DFT results

* CsMn(CN)3 (Fm-3m), at 300 K: r2SCAN wavenumber below which modes carry 90% of the heat in a polycrystal with 100 nm grains 337 cm⁻¹
* monoclinic KNiAl₂(PO₄)₃·2H₂O (No. 15), at 300 K: r2SCAN+U wavenumber below which modes carry 50% of the heat in a polycrystal with 100 nm grains 93 cm⁻¹
* rhombohedral SrTi₄(AsO₄)₆ (No. 148), at 300 K: r2SCAN wavenumber below which modes carry 50% of the heat in a polycrystal with 100 nm grains 84 cm⁻¹, wavenumber below which modes carry 90% of the heat in a polycrystal with 100 nm grains 301 cm⁻¹
* tetragonal CaYMo₂O₈ (No. 82), at 300 K: r2SCAN+U wavenumber below which modes carry 50% of the heat in a polycrystal with 100 nm grains 66 cm⁻¹, wavenumber below which modes carry 90% of the heat in a polycrystal with 100 nm grains 245 cm⁻¹
* O-form phosphorus(V) oxide, at 300 K: r2SCAN wavenumber below which modes carry 50% of the heat in a polycrystal with 100 nm grains 157 cm⁻¹, wavenumber below which modes carry 90% of the heat in a polycrystal with 100 nm grains 436 cm⁻¹
* SnO(SeO3) (Ima2), at 300 K: r2SCAN wavenumber below which modes carry 50% of the heat in a polycrystal with 100 nm grains 70 cm⁻¹, wavenumber below which modes carry 90% of the heat in a polycrystal with 100 nm grains 387 cm⁻¹
* trigonal magnesium fluorosulfate (No. 147), at 300 K: r2SCAN+rVV10 wavenumber below which modes carry 50% of the heat in a polycrystal with 100 nm grains 73 cm⁻¹
* Zn4P6N12S (I-43m), at 300 K: r2SCAN wavenumber below which modes carry 50% of the heat in a polycrystal with 100 nm grains 94 cm⁻¹, wavenumber below which modes carry 90% of the heat in a polycrystal with 100 nm grains 433 cm⁻¹
* Mg4P6N12S (I-43m), at 600 K: r2SCAN wavenumber below which modes carry 50% of the heat in a polycrystal with 100 nm grains 121 cm⁻¹, wavenumber below which modes carry 90% of the heat in a polycrystal with 100 nm grains 328 cm⁻¹
* triclinic SrCaB₅O₉Cl·H₂O (No. 1), at 300 K: r2SCAN wavenumber below which modes carry 50% of the heat in a polycrystal with 100 nm grains 146 cm⁻¹
* monoclinic nickel dithiocyanate (No. 12), at 300 K: r2SCAN+rVV10 wavenumber below which modes carry 90% of the heat in a polycrystal with 100 nm grains 167 cm⁻¹
* trigonal CaMg₂(PO₄)₂ (No. 147), at 600 K: r2SCAN wavenumber below which modes carry 50% of the heat in a polycrystal with 100 nm grains 93 cm⁻¹, wavenumber below which modes carry 90% of the heat in a polycrystal with 100 nm grains 419 cm⁻¹
* monoclinic CaCoP₄O₁₂ (No. 15), at 300 K: r2SCAN+U wavenumber below which modes carry 90% of the heat in a polycrystal with 100 nm grains 224 cm⁻¹
* K2Mg(H2P2O7)2·2H2O (P-1), at 300 K: r2SCAN wavenumber below which modes carry 90% of the heat in a polycrystal with 100 nm grains 239 cm⁻¹
* garnet-type calcium scandium germanate, at 600 K: r2SCAN wavenumber below which modes carry 50% of the heat in a polycrystal with 100 nm grains 75 cm⁻¹, wavenumber below which modes carry 90% of the heat in a polycrystal with 100 nm grains 213 cm⁻¹
* orthorhombic RbPbPS₄ (No. 19), at 300 K: r2SCAN+rVV10 wavenumber below which modes carry 50% of the heat in a polycrystal with 100 nm grains 24 cm⁻¹, wavenumber below which modes carry 90% of the heat in a polycrystal with 100 nm grains 215 cm⁻¹
* c-trizirconium tetranitride, at 300 K: r2SCAN wavenumber below which modes carry 50% of the heat in a polycrystal with 100 nm grains 120 cm⁻¹, wavenumber below which modes carry 90% of the heat in a polycrystal with 100 nm grains 289 cm⁻¹
* SnSbO4 (Cmmm), at 600 K: r2SCAN wavenumber below which modes carry 50% of the heat in a polycrystal with 100 nm grains 105 cm⁻¹, wavenumber below which modes carry 90% of the heat in a polycrystal with 100 nm grains 382 cm⁻¹
* monoclinic ferrous dihydrogen pyrophosphate (No. 15), at 300 K: r2SCAN+U wavenumber below which modes carry 50% of the heat in a polycrystal with 100 nm grains 77 cm⁻¹, wavenumber below which modes carry 90% of the heat in a polycrystal with 100 nm grains 202 cm⁻¹
* trigonal SiH (No. 164), at 300 K: r2SCAN+rVV10 wavenumber below which modes carry 90% of the heat in a polycrystal with 100 nm grains 439 cm⁻¹
* monoclinic KBe₂B₃O₇ (No. 15), at 600 K: r2SCAN wavenumber below which modes carry 50% of the heat in a polycrystal with 100 nm grains 108 cm⁻¹
* monoclinic cupric metaphosphate (No. 15), at 300 K: r2SCAN wavenumber below which modes carry 50% of the heat in a polycrystal with 100 nm grains 85 cm⁻¹, wavenumber below which modes carry 90% of the heat in a polycrystal with 100 nm grains 298 cm⁻¹
* BaZn(CN2)2 (Pbca), at 300 K: r2SCAN wavenumber below which modes carry 50% of the heat in a polycrystal with 100 nm grains 41 cm⁻¹
* BaMg2Si2O7 (C2/c), at 300 K: r2SCAN wavenumber below which modes carry 50% of the heat in a polycrystal with 100 nm grains 81 cm⁻¹